Computed values

O vacancy near the interface of monoclinic-phase HfO2(001) on an amorphous SiO2 layer, m-HfO2, 3.4 Å from interface 1, 3×Hf coordination by HSE (remark: one site in one model; shallow levels aren't counted; the defect moves or rebonds away from this site) → preferred charge state with E_F at the top of the valence band of monoclinic HfO2 2 e, stable q for E_F = CBM of monoclinic HfO2 -2 e